First-principles data

Sr4SnRuO8 (P4/mmm) was studied in r²SCAN, where its ΔEf equals -2.48 eV per atom.
Ta5C3 (Cm) was studied in r²SCAN, where its D_calc equals 14.82 g/cm3, its ΔE vs. competing phases equals -2 meV/atom, its cohesive energy of the solid equals 8.54 eV per atom and its electronic density of states at the Fermi level N(EF) equals 0.24 per eV per atom.
Within r²SCAN, YScZrO5 (P21/c) is found to have an average volume per atom of 12.3 Å³/atom.
Measurements on LaAl2 (Fd-3m) find a density of 4.74 g/cm³ (X-ray density). Within r²SCAN, LaAl2 (I41/amd) is found to have a D_calc of 4.15 g/cm3, a ΔE vs. competing phases of 31 meV/atom, a cohesive energy of the solid of 4.22 eV per atom and an electronic density of states at the Fermi level N(EF) of 0.62 per eV per atom.